DFT results

compound & symmetry & case & theory & remark & E_form [eV] \\
\hline
PbSn2S3 & P-1 & neutral S vacancy (site 1 of 3), 36-atom cell, from the pure elements & vdW-DF-C09 & doubtful: it includes the strain energy of another functional's geometry & 2.33 \\
Ni3CuAl2 & #65 & neutral Al-site vacancy, supercell size: 36 atoms, reference: pure elements & r²SCAN & - & 2.66 \\
In2Ga2PSb3 & #156 & neutral P on the In site (next to 4 Sb), supercell size: 32 atoms, reference: pure elements & HSE06 & doubtful: it includes the strain energy of another functional's geometry & 1.75 \\
Cs2InF5 & #123 & neutral F-site vacancy (5-fold site), supercell size: 32 atoms, reference: pure elements & LDA & doubtful: it includes the strain energy of another functional's geometry & 5.12 \\
Sb3AsTe3 & C2/m & neutral Sb vacancy (site 2 of 3), 42-atom cell, from the pure elements & HSE06+D3(BJ) & doubtful: it includes the strain energy of another functional's geometry & 1.46 \\
Y4Ni3Bi8 & #115 & neutral Ni interstitial, supercell size: 30 atoms, reference: pure elements & PBEsol & - & -0.21 \\
Na2TiF6 & #162 & neutral F-site vacancy, supercell size: 27 atoms, reference: pure elements & r²SCAN & - & 5.50 \\
CsRbTeSe & #156 & neutral Te interstitial, supercell size: 36 atoms, reference: pure elements & HSE06 & doubtful: it includes the strain energy of another functional's geometry & 1.16 \\
LaYSbTe & #160 & neutral Y-site vacancy, supercell size: 28 atoms, reference: pure elements & HSE06 & doubtful: it includes the strain energy of another functional's geometry & 2.27 \\
Ta2Nb9 & #12 & neutral Nb-site vacancy (site 3 of 5), supercell size: 33 atoms, chemical potential limit: Nb-rich & r²SCAN+rVV10 & - & 3.13 \\
Ti2TaNi2Al5 & P4/mbm & neutral Al-on-Ti antisite, 40-atom cell, from the pure elements & r²SCAN+rVV10 & - & 0.62 \\
Ti3AlC & #63 & neutral Al-site vacancy, supercell size: 30 atoms, reference: pure elements & HSE06 & doubtful: it includes the strain energy of another functional's geometry & 3.14 \\
RhPd12Ag3 & P4/mmm & neutral Ag vacancy (site 1 of 2), 32-atom cell, from the pure elements & r²SCAN & - & 1.56 \\
Sr2NiAuN & P4/mmm & neutral N vacancy, 30-atom cell, from the pure elements & r²SCAN+SOC & - & 3.06 \\
HfPdSn & #186 & neutral Sn on the Hf site, supercell size: 36 atoms, reference: pure elements & HSE06 & doubtful: it includes the strain energy of another functional's geometry & 2.42 \\
CaRh3GaGe & #187 & neutral Ca-site vacancy, supercell size: 36 atoms, reference: pure elements & vdW-DF-C09 & doubtful: it includes the strain energy of another functional's geometry & 4.54 \\
SrNi2Si & #59 & neutral Si on the Ni site, supercell size: 32 atoms, reference: pure elements & HSE06 & doubtful: it includes the strain energy of another functional's geometry & 0.26 \\
PdTe & R3m & neutral Te vacancy, 30-atom cell, Te-rich & PET-OMAD-S (machine-learned potential) & - & 1.92 \\
Ta6Nb2CN3 & #10 & neutral Ta-site vacancy (site 3 of 3), supercell size: 24 atoms, reference: pure elements & MS1 & doubtful: it includes the strain energy of another functional's geometry & 2.56 \\
RhCo2Ni & #99 & neutral Rh-site vacancy, supercell size: 32 atoms, reference: pure elements & SevenNet-0 (machine-learned potential) & - & 1.15 \\
Zr5Ti3N8 & #35 & neutral N-site vacancy (site 2 of 4), supercell size: 32 atoms, reference: pure elements & HSE06 & doubtful: it includes the strain energy of another functional's geometry & 2.83 \\
MnFe5Co2 & #139 & neutral Mn-site vacancy, supercell size: 32 atoms, reference: pure elements & r²SCAN & - & 0.90 \\
Ga2BN3 & #44 & neutral N-site vacancy (next to 1 B), supercell size: 30 atoms, reference: pure elements & LDA & doubtful: it includes the strain energy of another functional's geometry & 3.70 \\
ScAl2Si & #119 & neutral Al on the Si site, supercell size: 36 atoms, reference: pure elements & r²SCAN & - & 0.04 \\